1. Co2 W1 Zn1 in P4/mmm, tetragonal, -2.4% biaxial strain in the (001) plane, other dimensions held: HSE06 computed band gap 0.0 eV